1. NbSi₂ (P6₂22), Mn in solid solution, element-rich limits at μi = μi(pure element) or where a vacancy formation energy reaches zero, other compounds neglected: PBEsol on r2SCAN geometries (remark: the same calculation in r2SCAN missed its lab check; this route is in doubt) equilibrium activation energy of diffusion by Nb vacancies, from its most stable site (Nb-rich) 9.17 eV, equilibrium activation energy of diffusion by Nb vacancies, from its most stable site (Si-rich) 6.49 eV